Calculated properties

r²SCAN+rVV10 predicts that a cubic Li3Bi(331) slab has a surface energy per unit area of 0.61 J/m^2.

PBEsol gives Cu4Hg8Ga3RhS16 in I-4 (compare: elements) a volume calculated with the PBEsol functional of 21.41 A^3/atom, an E_form at the PBEsol level of -0.329 eV/atom and a largest atomic magnetic moment calculated with the PBEsol functional of 0.00 μB.

derived from HSE06, and from the study of doping limits (r²SCAN+rVV10, against HSE06's band edges) predicts that In2SiSe in I-42d has a separation of the n-type and p-type Fermi-level pinning energies of 0.86 eV.

r²SCAN+rVV10 predicts that Zn2GeTe4 in I-42m has a Wulff shape elongation of 1.08, a degree of flatness of the equilibrium particle shape of 1, an area-weighted mean surface energy from the Wulff construction of 0.41 J/m^2, an energy of formation for a particle 5 nanometres in size of -0.204 eV/atom and an equilibrium crystal shape (ECS) sphericity Ψ of 0.90.

BEEF-vdW, on RPBE's structures gives the (011) surface of MnP-type PtGe in Pnma a BEEF-vdW oxygen adsorption energy E_ads of 1.00 eV, a BEEF-vdW adsorption energy of CO of -0.47 eV and a BEEF-vdW adsorption energy of O relative to that of CO of 1.47 eV.

r2SCAN gives Zr5TaSi4 in P4/m a V/N of 18.2 A^3/atom.

r2SCAN predicts that Li2Ta3N5 in C2/m has a modulus of elasticity in shear of 174 GPa and a Young modulus of 424 GPa.

HSE06 with spin-orbit coupling where it matters, over all directions predicts that Ba3Ga4O9 in P-1 has an average electron effective mass of 0.39 mₑ.

TASK gives Ag2HgSiSe4 in I-42m a calculated direct–fundamental bandgap difference (TASK) of 0.09 eV.

r²SCAN+rVV10, against HSE06's band edges gives Fe on In's site in CuAu-I ordered InGaAs2 in P-4m2 an acceptor charge transition level referenced to the VBM of 0.52 eV, a depth ΔE of the deepest defect level from the closer of Ec and Ev of 0.19 eV, a defect luminescence band maximum of 0.45 eV and a classical barrier for nonradiative carrier capture of 0.79 eV.

r2SCAN predicts that a dilute Zn solute in ZnTi15N16 in Im-3m has a dissolution energy of the dopant of 1.08 eV, a dopant solution energy at the solubility limit of 1.08 eV, a change in supercell volume induced by a single dopant atom of 0.8 Å^3 and an Eb (solute–vacancy) of -0.11 eV.

HSE06 gives Ga2Ti2O7 in P21/c a calculated direct band gap of 5.07 eV.

r2SCAN predicts that Ba2Cu2S3 in C2/m has a clamped-ion permittivity ε∞ computed with the r2SCAN functional of 6.09.

r2SCAN gives YHfSn in I4/mmm an incompressibility of 81 GPa.

r2SCAN predicts that LaY7O12 in C2/c has a V/N of 15.3 A^3/atom.

r2SCAN predicts that LiHfS2 in R3m has a Wulff shape elongation of 1, a degree of flatness of the equilibrium particle shape of 1.45, an area fraction of the dominant facet family in the Wulff shape of 46 %, an area-weighted mean surface energy from the Wulff construction of 0.52 J/m^2, an energy of formation for a particle 5 nanometres in size of -1.571 eV/atom and an equilibrium crystal shape (ECS) sphericity Ψ of 0.87.